Simulation summary

1. rhombohedral Ta2Al3Ti2 (R-3m): PBEsol average volume per atom 16.1 Å^3/atom
2. rhombohedral GeBi2Te4 (R-3m), ordered R-3m structure with 20% unlike-atom pairs: PET-MAD-S 1.6 (machine-learned potential) (remark: doubtful: it includes the strain energy of another functional's geometry) energy relative to the R-3m ordering with 40% unlike pairs 16.63 meV per atom
3. Au6Sn2Bi3Sb (Amm2), +1.6% uniaxial strain along [001]: vdW-DF2 density of states within about 0.4 eV of the Fermi energy 0.420 states/eV per atom
4. orthorhombic Si2C3 (Imma): rVV10 formation energy per atom 0.45 eV atom⁻¹
5. tetragonal CrPd5Te (P4/mmm): r2SCAN formation energy per atom -0.23 eV atom⁻¹
6. monoclinic Ta3TeSe5 (Cm): r2SCAN+D3(BJ) average volume per atom 22.8 Å^3/atom
7. Zr2S3 (C2/m): optPBE-vdW average volume per atom 20.7 Å^3/atom
8. cubic NiRhPdGa (F-43m): PET-OMat-S (machine-learned potential) lowest zone-center optical phonon frequency (negative if imaginary) 147.0 cm-1
9. orthorhombic ordered In0.4Ga0.6As (Imm2), (001) biaxial strain, ε∥ = +3%, ε⊥ = 0: MACE-MPA-0 (machine-learned potential) total energy per atom referenced to zero strain 16.19 meV per atom, average in-plane stress (tensile positive) 3.114 GPa
10. tetragonal KLaSn2O6 (P4/mmm), -2.4% axial strain in the [100] direction: PBEsol+D3(BJ) calculated bandgap energy 1.61 eV
11. orthorhombic ZrNbFe2P2 (Pmn2_1), +4.5% [001]/[010] shear strain: r2SCAN+rVV10 (remark: doubtful: the average over energy may be far from the value at the Fermi level itself, and can even change the other way) density of states within about 0.4 eV of the Fermi energy 0.590 states/eV per atom
12. hexagonal gadolinium(III) oxide (P-3m1), +3.6% [11-20]/[1-100] shear strain: HSE06 maximum atom-resolved spin moment 6.844 μB